First-principles data

formula; symmetry; case; theory; remark; E_surf [J/m²]
InAl₃AsSb₃(010) surface; Cm, #8; 8.7 Å thick film; DFT-LDA; doubtful: it includes the strain energy of another functional's geometry; 0.6
D03 V₃Al(110) surface; -; 8.5 Å thick film; r2SCAN meta-GGA; -; 2.4
Ba₃Sr₃Mg₂(100) surface; Immm, #71; 8.9 Å thick film; GGA-PBEsol; -; 0.4
Au₂SiTe₄(101) surface; I4̄2m, #121; 5.2 Å thick film; r2SCAN meta-GGA; -; 0.2
Ag3PTe4; Pmn21; (100) surface, 4.3 Å film; SOGGA; doubtful: it includes the strain energy of another functional's geometry; 0.4
NaBGeO₄(100) surface; I4̄, #82; 7.2 Å thick film; r2SCAN meta-GGA; -; 0.9
TaNb2VN4; P3m1; (11-20) surface, 5.8 Å film; optPBE-vdW; doubtful: it includes the strain energy of another functional's geometry; 3.0
Nb₂W₈Mo(001) surface; C2/m, #12; 6.8 Å thick film; GGA-PBEsol; -; 3.8
ScZrNi₂(110) surface; Fm3̄m, #225; 11.1 Å thick film; r²SCAN+rVV10; doubtful: it includes the strain energy of another functional's geometry; 1.7
Ti₂ZnN(001) surface; Cmcm, #63; 4.1 Å thick film; PET-OMat-S (machine-learned potential); -; 1.6
Mg₃S₂Se(100) surface; Immm, #71; 3.7 Å thick film; r²SCAN+SOC; doubtful: it includes the strain energy of another functional's geometry; 0.7
Sr₂PtZn(010) surface; P2₁/m, #11; 8.8 Å thick film; SevenNet-0 (machine-learned potential); -; 0.4
SrSnO3; R-3c; (11-20) surface, 8.6 Å film; rigid-ion Morse (force field); doubtful; 1.7
uranium oxyselenide(100) surface; P4/nmm, #129; 3.8 Å thick film; GGA-PBEsol; -; 0.6
Ba₄SbBr₅(110) surface; C2/m, #12; 14.2 Å thick film; PET-OMAD-S (machine-learned potential); -; 0.3
BaWN3; C2/m; (010) surface, 7.7 Å film; GGA-PBEsol; -; 0.7
sodium peroxide(112̄0) surface; P6₃/mmc, #194; 9.2 Å thick film; HSE06 hybrid DFT; -; 0.7
NiAu4Zn3; P4/mmm; (110) surface, 8.8 Å film; GGA-PBEsol; -; 1.1
MgIn₂(101̄0) surface; P6̄2m, #189; 4.8 Å thick film; SG4; doubtful: it includes the strain energy of another functional's geometry; 0.7
HfZrCSb(112̄0) surface; P3̄m1, #164; 8.5 Å thick film; GGA-PBEsol; -; 1.9
Zr₂MnRh(110) surface; P4/mmm, #123; 6.8 Å thick film; HSE06 hybrid DFT; doubtful: it includes the strain energy of another functional's geometry; 1.4
BeZnTe2; Pmc21; (010) surface, 7.1 Å film; r2SCAN meta-GGA; -; 0.3
Li₄SeO₅(001) surface; C2/c, #15; 11.6 Å thick film; HSE06 hybrid DFT; -; 0.6
MgZn₂Te₃(110) surface; C222₁, #20; 17.7 Å thick film; r²SCAN+rVV10+SOC; doubtful: it includes the strain energy of another functional's geometry; 0.6